| Formula | Symmetry | Case | Method | Remark | Result | experimental value |
|---|---|---|---|---|---|---|
| Sr2ScGaO5 | Ima2 | - | DFT-PBE | - | theoretical density 4.70 g/cc; ΔE vs. competing phases -23 meV/atom; cohesive energy (E_coh) 5.64 eV per atom | - |
| Zr2NCl2 | P-3m1 | - | r²SCAN+rVV10 | - | volume 17.9 Å3/atom | - |
| Fe2CaO4 | Cmc21 | - | hybrid DFT (HSE06) | - | net magnetization 0.00 μB/atom | - |
| CuMg3Li3 | R3m | - | DFT (r2SCAN) | - | ΔE vs. competing phases 44 meV/atom; total DOS at the Fermi energy 0.39 per eV per atom | - |
| Fe3Na7O10 | C2/m | - | r²SCAN+U | the magnetic order is undecided | net magnetization 0.00 μB/atom | - |
| SnPbLi4S4 | P3m1 | - | DD-r²SCANH with spin-orbit coupling | - | calculated bandgap energy 1.58 eV | - |
| LaCrO4 | I41/amd | - | r²SCAN+U | - | formation enthalpy -2.79 eV per atom | - |
| Y4P3 | Cmmm | - | r²SCAN+rVV10 | - | net magnetization 0.00 μB/atom | - |
| Na2GeO2Te | Cc | - | DFT (r2SCAN) | - | volume 21.1 Å3/atom | - |
| Si3I8 | C2 | - | rev-vdW-DF2 | - | net magnetization 0.00 μB/atom | - |
| Pt2UB | P6222 | - | DFT (r2SCAN) | the crystal is unstable | −ΔE_rxn with H2O(s) 2.15 eV per molecule | - |
| RhBe5 | F-43m | - | DFT (r2SCAN) | - | volume 8.7 Å3/atom | - |
| VRbF3 | R-3m | - | r²SCAN+U | - | theoretical density 4.16 g/cc; ΔE vs. competing phases 33 meV/atom | - |
| Al2MgGe2N4 | P-3m1 | - | r²SCAN+rVV10 | - | G 56.2 GPa; Young's modulus (Y) 134 GPa | - |
| CrF3 | Imma | - | r²SCAN+U | - | theoretical density 3.62 g/cc; ΔE vs. competing phases 12 meV/atom | CrF3 (rhombohedral, R-3c): density 3.8 g/cm³ |
| Ir2Hf | Fd-3m | - | DFT-PBE | - | net magnetization 0.00 μB/atom | - |
| Cs2SiN2 | C2/m | - | r²SCAN+rVV10 | - | net magnetization 0.00 μB/atom | - |
| Na4AsI | P4/mmm | - | r²SCAN+rVV10 | - | volume 30.4 Å3/atom | - |
| TiVNi2Si2 | P21/m | no spin | DFT (r2SCAN) | - | formation enthalpy -0.73 eV per atom | - |
| TiThN3 | Pbam | - | DFT (r2SCAN) | - | volume 12.7 Å3/atom | - |
| Cu4RbSe3 | P4/mmm | - | DFT (r2SCAN) | - | theoretical density 5.95 g/cc; ΔE vs. competing phases 11 meV/atom; total DOS at the Fermi energy 0.39 per eV per atom | - |
| Yb7Ce2O10 | P2/m | - | r²SCAN+U | the magnetic order is undecided | net magnetization 0.09 μB/atom | - |
| Ba2Ni2O5 | C2 | - | DFT (r2SCAN) | - | formation enthalpy -1.91 eV per atom | - |
| Ca2SbI | R-3m | - | r²SCAN+rVV10 | - | theoretical density 4.00 g/cc; ΔE vs. competing phases 14 meV/atom; cohesive energy (E_coh) 3.65 eV per atom | - |